Q: What does r²SCAN+rVV10 give for WSi2(001) [I4/mmm] grown on CuRhO2(10-14) [R-3m]?
A: The smallest cross-interface atomic separation is 1.71 Å.